First-principles data

* Cu2Al3 (P-3m1), interstitial N, having pushed one Cu off its site: r²SCAN (remark: not checked against measurements; a lower pair with a displaced host atom isn't counted) formation energy relative to the most stable N site in the extreme Cu-rich limit, where a native defect has zero formation energy 0.00 eV, formation energy relative to the most stable N site in the extreme Al-rich limit, where a native defect has zero formation energy 0.40 eV, defect formation energy relative to the lowest-energy N site, with chemical potentials halfway between their extremes 0.16 eV
* Al1 Pt1 (#198), pair made of an aluminum vacancy and interstitial nitrogen: RPBE (remark: not checked against measurements; a lower pair with a displaced host atom isn't counted; only metastable, as the same atoms are lower as a pair) formation energy relative to the most stable N site in the extreme Pt-rich limit, where a native defect has zero formation energy 0.49 eV, formation energy relative to the most stable N site in the extreme Al-rich limit, where a native defect has zero formation energy 3.27 eV, defect formation energy relative to the lowest-energy N site, with chemical potentials halfway between their extremes 1.50 eV